DFT results

Q: What does DFT (r2SCAN) give for Ac3LuO4Se2 [No. 8]?
A: The average nearest-neighbor distance around Ac (CN = 4) is 2.521 angstrom and the average nearest-neighbor distance around Lu (CN = 4) is 2.277 angstrom.

Q: What does DFT (r2SCAN) give for AcLuO2Se [No. 12]?
A: The average nearest-neighbor distance around Ac (CN = 4) is 2.504 angstrom and the average nearest-neighbor distance around Lu (CN = 4) is 2.259 angstrom.